Simulation summary

detailed balance with unit sticking on r²SCAN+rVV10//rev-vdW-DF2 run on WO2F adsorbed on the W (110) facet (remark: the same calculation in rev-vdW-DF2 missed its lab check on binding energies) finished: log10 k_des (s⁻¹) at 200 °C = -41.1, log10 k_des (s⁻¹) at 300 °C = -30.7, log10 k_des (s⁻¹) at 400 °C = -23.5
detailed balance with unit sticking on r²SCAN+rVV10//rev-vdW-DF2 run on SiI3N(C(CH3)(NCH(CH3)2))(CH(CH3)2)* on Co/Si-terminated CoSi2(110) (remark: the same calculation in rev-vdW-DF2 missed its lab check on binding energies; a lower, chelated state may have been missed) finished: log10 k_des (s⁻¹) at 200 °C = 9.4, log10 k_des (s⁻¹) at 300 °C = 11.0, log10 k_des (s⁻¹) at 400 °C = 12.1
detailed balance with unit sticking on r²SCAN+rVV10//rev-vdW-DF2 run on HCl on Al/Sc-terminated Al3Sc(111) (remark: the same calculation in rev-vdW-DF2 missed its lab check on binding energies; some starts fell apart, so it may be short-lived) finished: log10 k_des (s⁻¹) at 200 °C = 9.7, log10 k_des (s⁻¹) at 300 °C = 10.3, log10 k_des (s⁻¹) at 400 °C = 10.7
detailed balance with unit sticking on RPBE//rev-vdW-DF2 run on atomic I adsorbed on Si/Ti-terminated C54-TiSi2(131) (axes a < b < c) (remark: the same calculation in rev-vdW-DF2 missed its lab check on binding energies) finished: log10 k_des (s⁻¹) at 200 °C = -14.3, log10 k_des (s⁻¹) at 300 °C = -9.4, log10 k_des (s⁻¹) at 400 °C = -6.0
detailed balance with unit sticking on optB88-vdW//rev-vdW-DF2 run on cyclo[CH2CH2CH2CH2CH2] adsorbed on Co/Si-terminated CoSi(100) (remark: the same calculation in rev-vdW-DF2 missed its lab check on binding energies) finished: log10 k_des (s⁻¹) at 200 °C = 8.9, log10 k_des (s⁻¹) at 300 °C = 10.1, log10 k_des (s⁻¹) at 400 °C = 10.9
detailed balance with unit sticking on optB88-vdW//rev-vdW-DF2 run on adsorbed CH3CCH on the Si-terminated (011) facet of PtSi (axes chosen so that b < a < c) (remark: the same calculation in rev-vdW-DF2 missed its lab check on binding energies) finished: log10 k_des (s⁻¹) at 200 °C = -5.5, log10 k_des (s⁻¹) at 300 °C = -1.6, log10 k_des (s⁻¹) at 400 °C = 1.2
detailed balance with unit sticking on rev-vdW-DF2 run on SiHF3 on Si-terminated Mo5Si3(110) (remark: this method missed its lab check on binding energies; some starts fell apart, so it may be short-lived) finished: log10 k_des (s⁻¹) at 200 °C = 13.1, log10 k_des (s⁻¹) at 300 °C = 13.4, log10 k_des (s⁻¹) at 400 °C = 13.5
detailed balance with unit sticking on rev-vdW-DF2 run on CH2NH(ads) on hex. MoSi2(10-11) (Si-term.) (remark: this method missed its lab check on binding energies) finished: log10 k_des (s⁻¹) at 200 °C = -3.6, log10 k_des (s⁻¹) at 300 °C = 0.1, log10 k_des (s⁻¹) at 400 °C = 2.8
detailed balance with unit sticking on optB88-vdW//rev-vdW-DF2 run on SiCl2I2 on Si-terminated NbSi2(10-12) (remark: the same calculation in rev-vdW-DF2 missed its lab check on binding energies) finished: log10 k_des (s⁻¹) at 200 °C = 9.9, log10 k_des (s⁻¹) at 300 °C = 11.1, log10 k_des (s⁻¹) at 400 °C = 11.9
detailed balance with unit sticking on optB88-vdW//rev-vdW-DF2 run on NH3 adsorbed on Si-terminated TaSi2(10-12) (remark: the same calculation in rev-vdW-DF2 missed its lab check on binding energies) finished: log10 k_des (s⁻¹) at 200 °C = 7.8, log10 k_des (s⁻¹) at 300 °C = 9.1, log10 k_des (s⁻¹) at 400 °C = 10.1
detailed balance with unit sticking on optB88-vdW//rev-vdW-DF2 run on CH3CHO adsorbed on the Rh (111) facet (remark: the same calculation in rev-vdW-DF2 missed its lab check on binding energies; some starts fell apart, so it may be short-lived) finished: log10 k_des (s⁻¹) at 200 °C = 7.8, log10 k_des (s⁻¹) at 300 °C = 9.5, log10 k_des (s⁻¹) at 400 °C = 10.7
detailed balance with unit sticking on optB88-vdW//rev-vdW-DF2 run on Al(CH3)ClI adsorbed on Al-terminated Al3Ta(110) (remark: the same calculation in rev-vdW-DF2 missed its lab check on binding energies) finished: log10 k_des (s⁻¹) at 200 °C = -3.8, log10 k_des (s⁻¹) at 300 °C = -0.1, log10 k_des (s⁻¹) at 400 °C = 2.5